| crystal | system | method | remark | result |
|---|---|---|---|---|
| bare Cu(111) | reaction Hf(MeCp)2Me(OMe) → Hf(MeCp)2(OMe)* + Me* (Hf(MeCp)2Me(OMe) = methoxo(methyl)bis(methylcyclopentadienyl)hafnium) at a full inhibitor layer of acetylacetone (enol) (bound by Hacac → C5H7O2* + ½ H2; 2.7 per nm²), less one molecule per cell,, 1.48 nm² cell, gas at 10 Pa | transition-state theory on rev-vdW-DF2//r2SCAN+rVV10 | not checked against measurements; a lower path may exist; from a constrained structure, not a true saddle; the inhibitors move aside, over an unknown barrier; the product can fall back, so it assumes a further step that takes 1 s; with estimated vibrations | log10 of the net rate per site in s⁻¹, ignoring competing reactions (150 °C) -13.4; log10 of the net rate per site in s⁻¹, ignoring competing reactions (250 °C) -13.8; log10 of the net rate per site in s⁻¹, ignoring competing reactions (350 °C) -14.0 |
| TiN(111), with a full layer of F in the places of the next N | reaction F* + SiMe3(NMe2) → NMe2* + SiMe3F (SiMe3(NMe2) = (dimethylamino)trimethylsilane), 0.93 nm² cell, gas at 10 Pa | transition-state theory on rev-vdW-DF2//r2SCAN+rVV10 | this method missed its lab check on sticking probabilities; a higher saddle may lie on the way; a structure isn't fully relaxed | log10 of the net rate per site in s⁻¹, ignoring competing reactions (150 °C) -36.8; log10 of the net rate per site in s⁻¹, ignoring competing reactions (250 °C) -30.5; log10 of the net rate per site in s⁻¹, ignoring competing reactions (350 °C) -26.2; log10 of the net rate per site in s⁻¹, ignoring competing reactions (450 °C) -23.1 |
| clean Ru(0001) | reaction nPrCOOH → C4H7O2* + H* (by C-H scission; nPrCOOH = butanoic acid), A = 1.01 nm², P = 10 Pa | transition-state theory on optB88-vdW//r2SCAN+rVV10 | r2SCAN+rVV10 missed its lab check on sticking probabilities; assumes that the H is carried off | log10 of the net rate per site in s⁻¹, ignoring competing reactions (150 °C) 4.4; log10 of the net rate per site in s⁻¹, ignoring competing reactions (250 °C) 4.4; log10 of the net rate per site in s⁻¹, ignoring competing reactions (350 °C) 4.1; log10 of the net rate per site in s⁻¹, ignoring competing reactions (450 °C) 3.6 |
| OH-terminated amorphous HfO2 (6.7 OH nm⁻²) | reaction O-H* + MoF6 → O-MoF5* + HF (with that O pulled off the surface), A = 1.19 nm², P = 10 Pa | transition-state theory on HSE06-D3(BJ)//r2SCAN+rVV10 | r2SCAN+rVV10 missed its lab check on sticking probabilities; a higher saddle may lie on the way; a lower path may exist; includes a rearrangement of the surface; one patch of a glass that a learned potential made; other bonds change too; with estimated vibrations | log10 of the net rate per site in s⁻¹, ignoring competing reactions (150 °C) 2.8; log10 of the net rate per site in s⁻¹, ignoring competing reactions (250 °C) 4.1; log10 of the net rate per site in s⁻¹, ignoring competing reactions (350 °C) 4.2; log10 of the net rate per site in s⁻¹, ignoring competing reactions (450 °C) 4.1 |
| hydroxylated ZrO2(-111) in the monoclinic phase, with 4.5 bridging OH/nm² | reaction [C5H7O2]* + Ru(EtCp)2 → EtCp* + [C5H7O2]Ru(EtCp)* (Ru(EtCp)2 = bis(ethylcyclopentadienyl)ruthenium) at a full inhibitor layer of acetylacetone (enol) (bound by Hacac + OH* → C5H7O2* + H2O; 3.0 per nm²), A = 1.33 nm², P = 10 Pa | transition-state theory on HSE06-D3(BJ)//r2SCAN+rVV10 | not checked against measurements; from a constrained structure, not a true saddle; the final products' energy is unknown; with estimated vibrations | log10 of the net rate per site in s⁻¹, ignoring competing reactions (150 °C) -68.9; log10 of the net rate per site in s⁻¹, ignoring competing reactions (250 °C) -56.1; log10 of the net rate per site in s⁻¹, ignoring competing reactions (350 °C) -47.4 |
| amorphous Al2O3 with 7.2 OH per nm² | reaction O-H* + Ru(tmm)(CO)3 → O-Ru(CO)3(tmm·H)* (Ru(tmm)(CO)3 = tricarbonyl(trimethylenemethane)ruthenium) at a full inhibitor layer of acetylacetone (enol) (bound by Hacac + OH* → C5H7O2* + H2O; 3.6 per nm²), less one molecule per cell,, 1.11 nm² cell, gas at 10 Pa | transition-state theory on optB88-vdW//r2SCAN+rVV10 | not checked against measurements; an unconfirmed saddle; one patch of a glass that a learned potential made; the product can fall back, so it assumes a further step that takes 1 s; the slab has a lower form; with estimated vibrations | log10 of the net rate per site in s⁻¹, ignoring competing reactions (150 °C) -16.2; log10 of the net rate per site in s⁻¹, ignoring competing reactions (250 °C) -15.8; log10 of the net rate per site in s⁻¹, ignoring competing reactions (350 °C) -15.5 |
| clean Mo(110) | reaction Ru(tmm)(CO)3 → C7H5O3Ru* + H* (by C-H scission; Ru(tmm)(CO)3 = tricarbonyl(trimethylenemethane)ruthenium) at a full inhibitor layer of butanal (bound by butanal → C4H7O* + ½ H2; 5.9 per nm²), less one molecule per cell,, A = 1.54 nm², P = 10 Pa | transition-state theory on r2SCAN+rVV10 | not checked against measurements; an unconfirmed saddle; the inhibitors move aside, over an unknown barrier; with estimated vibrations | log10 of the net rate per site in s⁻¹, ignoring competing reactions (150 °C) -21.1; log10 of the net rate per site in s⁻¹, ignoring competing reactions (250 °C) -17.7; log10 of the net rate per site in s⁻¹, ignoring competing reactions (350 °C) -15.3 |
| bare W(110) | reaction WOCl4 → WOCl* + Cl* + Cl* + Cl* (in which further bonds part too), 1.13 nm² cell, gas at 10 Pa | transition-state theory on rev-vdW-DF2//r2SCAN+rVV10 | this method missed its lab check on sticking probabilities; an upper limit; no saddle was found; other bonds change too; the adsorbed molecule has a nearly broken bond | log10 of the net rate per site in s⁻¹, ignoring competing reactions (150 °C) 4.1; log10 of the net rate per site in s⁻¹, ignoring competing reactions (250 °C) 4.1; log10 of the net rate per site in s⁻¹, ignoring competing reactions (350 °C) 4.1; log10 of the net rate per site in s⁻¹, ignoring competing reactions (450 °C) 4.0 |
| a-Si3N4 with an areal density of 4.3 per nm² for NH2 and 4.3 per nm² for NH | reaction [C2H3O2]* + Mo(cht)(CO)3 → [C2H3O2]Mo(cht)(CO)2* + CO (Mo(cht)(CO)3 = tricarbonyl(cycloheptatriene)molybdenum) at a full inhibitor layer of acetic acid (bound by AcOH + NH2* → C2H3O2* + NH3; 4.3 per nm²), A = 1.16 nm², P = 10 Pa | transition-state theory on ωB97M-V//r2SCAN+rVV10 | not checked against measurements; an unconfirmed saddle; its edge-sharing tetrahedra may be unusually reactive; one patch of a glass that a learned potential made; the slab has a lower form; with estimated vibrations | log10 of the net rate per site in s⁻¹, ignoring competing reactions (150 °C) -11.6; log10 of the net rate per site in s⁻¹, ignoring competing reactions (250 °C) -9.6; log10 of the net rate per site in s⁻¹, ignoring competing reactions (350 °C) -8.2 |
| wurtzite CoO(0001) with 5.7 bridging OH per nm² (a model of cobalt's native oxide) | reaction Ru(EtCp)2 → C14H17Ru* + H* (by C-H scission, and then H2O leaves to the gas; Ru(EtCp)2 = bis(ethylcyclopentadienyl)ruthenium) at a full inhibitor layer of acetylacetone (enol) (bound by Hacac + OH* → C5H7O2* + H2O; 2.8 per nm²), 1.40 nm² cell, gas at 10 Pa | transition-state theory on optB88-vdW//r2SCAN+rVV10 | not checked against measurements; from a constrained structure, not a true saddle; other bonds change too; the highest top is that of the by-product's leaving; the true top may be higher; this method nearly closes the oxide's gap; with estimated vibrations | log10 of the net rate per site in s⁻¹, ignoring competing reactions (150 °C) -25.8; log10 of the net rate per site in s⁻¹, ignoring competing reactions (250 °C) -21.1; log10 of the net rate per site in s⁻¹, ignoring competing reactions (350 °C) -17.9 |
| OH-covered Cu2O(100) (5.6 bridging OH per nm²), a model for native Cu oxide | reaction O-H* + MoCl5 → O-MoCl4* + HCl at a full inhibitor layer of (dimethylamino)trimethylsilane (bound by SiMe3(NMe2) + H* → SiC3H9* + C2H7N; 2.8 per nm²), less one molecule per cell,, A = 1.43 nm², P = 10 Pa | transition-state theory on optB88-vdW//r2SCAN+rVV10 | not checked against measurements; with estimated vibrations | log10 of the net rate per site in s⁻¹, ignoring competing reactions (250 °C) 4.1; log10 of the net rate per site in s⁻¹, ignoring competing reactions (400 °C) 4.1; log10 of the net rate per site in s⁻¹, ignoring competing reactions (550 °C) 4.0 |
| methylated a-SiO2 representing SiOCH, with surface densities of 2.8 nm⁻² for Si-CH3 and 1.4 nm⁻² for OH | reaction OH* + EtOH → OEt* + H2O (EtOH = ethanol), A = 1.45 nm², P = 10 Pa | transition-state theory on r2SCAN+rVV10 | this method missed its lab check on sticking probabilities; one patch of a glass that a learned potential made; the slab may have a lower form; with estimated vibrations | log10 of the net rate per site in s⁻¹, ignoring competing reactions (150 °C) -6.2; log10 of the net rate per site in s⁻¹, ignoring competing reactions (250 °C) -5.2; log10 of the net rate per site in s⁻¹, ignoring competing reactions (350 °C) -4.4; log10 of the net rate per site in s⁻¹, ignoring competing reactions (450 °C) -3.8 |
| OH-terminated amorphous Ta2O5 (4.7 OH nm⁻²) | reaction MoCl5 → MoCl4* + Cl* at a full inhibitor layer of butanethiol (bound by BuSH + OH* → C4H9S* + H2O; 3.1 per nm²), less one molecule per cell,, A = 1.27 nm², P = 10 Pa | transition-state theory on HSE06-D3(BJ)//r2SCAN+rVV10 | not checked against measurements; from a constrained structure, not a true saddle; in the adsorbed product the ligand only bridges to the surface; one patch of a glass that a learned potential made; other bonds change too; the constraint may raise the top; the product can fall back, so it assumes a further step that takes 1 s; the slab has a lower form; the top lies beyond the product, and no barrier on the way was located; with estimated vibrations | log10 of the net rate per site in s⁻¹, ignoring competing reactions (250 °C) 4.1 |
| Si0.5Ge0.5(100)-(2×1):H (1 H per dimer atom) | reaction Si-H* + Si2H6 → Si-SiH2(SiH3)* + H2, A = 1.22 nm², P = 10 Pa | transition-state theory on rev-vdW-DF2//r2SCAN+rVV10 | this method missed its lab check on sticking probabilities; one random arrangement of the alloy; other bonds change too; with estimated vibrations | log10 of the net rate per site in s⁻¹, ignoring competing reactions (150 °C) -19.0; log10 of the net rate per site in s⁻¹, ignoring competing reactions (250 °C) -15.2; log10 of the net rate per site in s⁻¹, ignoring competing reactions (350 °C) -12.5; log10 of the net rate per site in s⁻¹, ignoring competing reactions (450 °C) -10.6 |
| OH-terminated amorphous InGaZnO4 (6.9 OH nm⁻²) | reaction Ru(tmm)(CO)3 → Ru(tmm)(CO)2* + CO (Ru(tmm)(CO)3 = tricarbonyl(trimethylenemethane)ruthenium) at a full inhibitor layer of (dimethylamino)trimethylsilane (bound by SiMe3(NMe2) + H* → SiC3H9* + C2H7N; 3.4 per nm²), A = 1.16 nm², P = 10 Pa | transition-state theory on r2SCAN+rVV10 | not checked against measurements; a structure isn't fully relaxed; from a constrained structure, not a true saddle; one patch of a glass that a learned potential made; the final products' energy is unknown; the slab has a lower form; with estimated vibrations | log10 of the net rate per site in s⁻¹, ignoring competing reactions (150 °C) -40.7; log10 of the net rate per site in s⁻¹, ignoring competing reactions (250 °C) -33.1; log10 of the net rate per site in s⁻¹, ignoring competing reactions (350 °C) -27.8 |
| OH-terminated amorphous TiO2 (4.1 OH nm⁻²) | reaction HfCp(NMe2)3 → Hf(C5H5)(NMe2)2* + NMe2* (HfCp(NMe2)3 = (cyclopentadienyl)tris(dimethylamido)hafnium), A = 1.46 nm², P = 10 Pa | transition-state theory on r2SCAN+rVV10 | this method missed its lab check on sticking probabilities; a higher saddle may lie on the way; one patch of a glass that a learned potential made; the adsorbed molecule has a nearly broken bond; the product can fall back, so it assumes a further step that takes 1 s; with estimated vibrations | log10 of the net rate per site in s⁻¹, ignoring competing reactions (150 °C) 1.1; log10 of the net rate per site in s⁻¹, ignoring competing reactions (250 °C) -0.7; log10 of the net rate per site in s⁻¹, ignoring competing reactions (350 °C) -3.5; log10 of the net rate per site in s⁻¹, ignoring competing reactions (450 °C) -5.5 |
| dimerized Si(100)-(2×1) surface saturated with one H atom per dimer atom | reaction Si-H* + Ru(C6H6)(chd) → Si-Ru(C6H6)(chd·H)* (Ru(C6H6)(chd) = (benzene)(1,3-cyclohexadiene)ruthenium), A = 1.18 nm², P = 10 Pa | transition-state theory on optB88-vdW//r2SCAN+rVV10 | r2SCAN+rVV10 missed its lab check on sticking probabilities; a lower path may exist; the product can fall back, so it assumes a further step that takes 1 s; with estimated vibrations | log10 of the net rate per site in s⁻¹, ignoring competing reactions (150 °C) -10.2; log10 of the net rate per site in s⁻¹, ignoring competing reactions (250 °C) -9.7; log10 of the net rate per site in s⁻¹, ignoring competing reactions (350 °C) -10.5; log10 of the net rate per site in s⁻¹, ignoring competing reactions (450 °C) -11.1 |
| native oxide of tungsten, modeled as amorphous WO3 with 4.1 OH per nm² | reaction O-H* + Hf(MeCp)2Me2 → O-Hf(MeCp)2Me* + CH4 (Hf(MeCp)2Me2 = dimethylbis(methylcyclopentadienyl)hafnium), A = 1.46 nm², P = 10 Pa | transition-state theory on rev-vdW-DF2//r2SCAN+rVV10 | this method missed its lab check on sticking probabilities; one patch of a glass that a learned potential made | log10 of the net rate per site in s⁻¹, ignoring competing reactions (150 °C) 4.1; log10 of the net rate per site in s⁻¹, ignoring competing reactions (250 °C) 3.6; log10 of the net rate per site in s⁻¹, ignoring competing reactions (350 °C) 2.8; log10 of the net rate per site in s⁻¹, ignoring competing reactions (450 °C) 2.2 |
| disordered RuO2 layer on Ru(0001), with 3.8 OH per nm² (a model of ruthenium's native oxide) | reaction Ru(EtCp)2 → C14H17Ru* + H* (by C-H scission; Ru(EtCp)2 = bis(ethylcyclopentadienyl)ruthenium) at a full inhibitor layer of (dimethylamino)trimethylsilane (bound by SiMe3(NMe2) + H* → SiC3H9* + C2H7N; 2.5 per nm²), 1.57 nm² cell, gas at 10 Pa | transition-state theory on rev-vdW-DF2//r2SCAN+rVV10 | not checked against measurements; a product has no bond to the surface, and might desorb; from a constrained structure, not a true saddle; its electronic state is in doubt; one patch of a glass that a learned potential made; the product can fall back, so it assumes a further step that takes 1 s; with estimated vibrations | log10 of the net rate per site in s⁻¹, ignoring competing reactions (150 °C) -34.7; log10 of the net rate per site in s⁻¹, ignoring competing reactions (250 °C) -31.0; log10 of the net rate per site in s⁻¹, ignoring competing reactions (350 °C) -28.4 |
| Ge(100)-p(2×2) (bare surface, buckled dimers) | reaction SiHCl3 → SiHCl2* + Cl*, A = 1.28 nm², P = 10 Pa | transition-state theory on optB88-vdW//r2SCAN+rVV10 | r2SCAN+rVV10 missed its lab check on sticking probabilities; a lower path may exist; the product can fall back, so it assumes a further step that takes 1 s | log10 of the net rate per site in s⁻¹, ignoring competing reactions (150 °C) 0.0; log10 of the net rate per site in s⁻¹, ignoring competing reactions (250 °C) 0.0; log10 of the net rate per site in s⁻¹, ignoring competing reactions (350 °C) -0.7; log10 of the net rate per site in s⁻¹, ignoring competing reactions (450 °C) -2.1 |
| clean Pt(111) | reaction Ru(tmm)(CO)3 → C7H5O3Ru* + H* (by C-H scission; Ru(tmm)(CO)3 = tricarbonyl(trimethylenemethane)ruthenium) at a full inhibitor layer of ethanol (bound by EtOH → C2H5O* + ½ H2; 4.2 per nm²), less one molecule per cell,, A = 1.67 nm², P = 10 Pa | transition-state theory on optB88-vdW//r2SCAN+rVV10 | not checked against measurements; assumes that the H is carried off; with estimated vibrations | log10 of the net rate per site in s⁻¹, ignoring competing reactions (150 °C) -8.8; log10 of the net rate per site in s⁻¹, ignoring competing reactions (250 °C) -7.5; log10 of the net rate per site in s⁻¹, ignoring competing reactions (350 °C) -6.6 |
| clean Co(0001) | reaction [C2H3O2]* + Ru(EtCp)2 → EtCp* + [C2H3O2]Ru(EtCp)* (Ru(EtCp)2 = bis(ethylcyclopentadienyl)ruthenium) at a full inhibitor layer of acetic acid (bound by AcOH → C2H3O2* + ½ H2; 6.8 per nm²), A = 1.47 nm², P = 10 Pa | transition-state theory on optB88-vdW//r2SCAN+rVV10 | not checked against measurements; a surface atom is drawn up, over an unknown barrier; from a constrained structure, not a true saddle; the final products' energy is unknown; with estimated vibrations | log10 of the net rate per site in s⁻¹, ignoring competing reactions (150 °C) -64.2; log10 of the net rate per site in s⁻¹, ignoring competing reactions (250 °C) -52.2; log10 of the net rate per site in s⁻¹, ignoring competing reactions (350 °C) -44.0 |
| amorphous Si2N2O (1.7 NH2/nm², 3.4 OH/nm², 3.4 NH/nm²) | reaction Hf(NMe2)4 → HfC8H24N4(H)* (in which the surface's O-H bond parts, with what it took from the surface in brackets; Hf(NMe2)4 = tetrakis(dimethylamido)hafnium), A = 1.18 nm², P = 10 Pa | transition-state theory on r2SCAN+rVV10 | this method missed its lab check on sticking probabilities; crowded by its periodic images; from a constrained structure, not a true saddle; its edge-sharing tetrahedra may be unusually reactive; one patch of a glass that a learned potential made; the adsorbed molecule has a nearly broken bond; the product can fall back, so it assumes a further step that takes 1 s; the slab has a lower form; with estimated vibrations | log10 of the net rate per site in s⁻¹, ignoring competing reactions (150 °C) -2.9; log10 of the net rate per site in s⁻¹, ignoring competing reactions (250 °C) -6.5; log10 of the net rate per site in s⁻¹, ignoring competing reactions (350 °C) -8.9; log10 of the net rate per site in s⁻¹, ignoring competing reactions (450 °C) -10.6 |